Computed values

1. Ag1 Al3 O12 Si3 Tl2 in P3: DFT (r2SCAN) ion-clamped dielectric constant (r²SCAN) 3.07
2. BeMoO4 in P3121: DFT (r2SCAN) ion-clamped dielectric constant (r²SCAN) 3.06
3. Al1 Ga1 Sb2 in P-4m2: DFT (r2SCAN) ion-clamped dielectric constant (r²SCAN) 12.25
4. Al1 F6 Ga1 in R-3: DFT (r2SCAN) ion-clamped dielectric constant (r²SCAN) 2.07